Calculated properties

β-Si3N4(0001) terminated with 6.0 NH2 and 6.0 NH groups per nm², reaction N-SiH(NMe2)2* + N → N-SiH(NMe2)(NMeCH2)* + NH (hydrogen abstraction by a radical; following N-H* + SiH(NMe2)3 → N-SiH(NMe2)2* + HNMe2; the grafted Si is bonded to one NH of the surface), simulation box cross-sectional area: 1.50 nm2 | transition-state theory on r2SCAN+rVV10 (remark: not checked against measurements; the products lie above the transition state) | log10 of the rate of crossing the barrier in s⁻¹ (from the gas at 1 Torr, per free site, 100 °C) 2.6 | log10 of the rate of crossing the barrier in s⁻¹ (from the gas at 1 Torr, per free site, 200 °C) 3.1 | log10 of the rate of crossing the barrier in s⁻¹ (from the gas at 1 Torr, per free site, 300 °C) 3.4 | log10 of the rate of crossing the barrier in s⁻¹ (from the gas at 1 Torr, per free site, 400 °C) 3.6 | log10 of the rate constant of crossing the barrier in s⁻¹ (from the adsorbed state, 100 °C) 8.6 | log10 of the rate constant of crossing the barrier in s⁻¹ (from the adsorbed state, 200 °C) 9.5
the reaction N2* → 2 N* on Ru(10-15) precovered with 8.9 NH per nm², 1.35 nm² cell | harmonic transition-state theory on RPBE//rev-vdW-DF2 (remark: the layer rearranges into a higher form than its reference, and a lower one may exist; the barrier may be too high, as the path starts above the reactants' lowest state) | log10 of the backward rate constant in s⁻¹ (300 °C, per site at unit coverages) 9.8